Computed values

[PBEsol on r2SCAN geometries] NbAl3 (space group I4/mmm), Pt on Nb's site (remark: not checked against measurements): dissolution energy of Pt with elemental bulk Pt and Nb as reference states = 0.33 eV
[PBEsol ΔSCF on r2SCAN geometries] amorphous Al2O3 between W(110) electrodes with 6.2 more O per nm², W atom (bonded to 1 O at 2.06 Å and 10 W at 2.69 to 3.25 Å; bonded to the added O; 4.4 Å into the electrode from the electrode's other outer plane) at interstitial O (3.3 Å into the electrode from the electrode's outer plane) in a stack (remark: atoms' shifts narrowly missed their lab check; one small model of the interface; the stack has a lower, rebuilt form): W 4f7/2 XPS peak position in binding energy (E_F = 0, calibrated to one measured peak) = 31.34 eV, W 4f XPS chemical shift from the mean line of the electrode interior in the defect-free stack = 0.18 eV, initial-state component of the W 4f binding-energy shift, referenced to the average peak position inside the electrode in the defect-free structure = 0.28 eV, core-hole relaxation part of the W 4f chemical shift with respect to the average line inside the electrode in the pristine structure = -0.10 eV
[r2SCAN with half a core hole] amorphous GaZnO_x (Ga/Zn = 5/1), O atom (of a hydroxyl; neighbours Ga at 1.91 Å (which has 4 O), Ga at 1.94 Å (5 O); H at 0.970 Å; 0.97 Å from the defect) at interstitial H (charge +1; as a hydroxyl; nearest metals Ga at 2.4 Å, Ga at 2.5 Å, Ga at 2.9 Å, Ga at 3.0 Å and Ga at 3.0 Å), 1 eV broadening, energies calibrated against the measured ZnO peak (remark: not checked against measurements; a learned potential made the glass): O K-edge absorption intensity at the top of peak 1 of 2 (as a cross section) = 1.39 Mb, cross section at the 2nd of 2 maxima in the O K-edge NEXAFS = 0.92 Mb
[ωB97M-V/SMD//B3LYP-D4 with 12 explicit outer waters] [Bi(C₃H₄N₂)₂(H₂O)₆]³⁺ complex in water, dodecahedral, singlet, ligand bound by 2 ring N, protonated at ring N ×2; ligand, in any protonation state: imidazole: total IAO charge on the outer water molecules = 0.57 e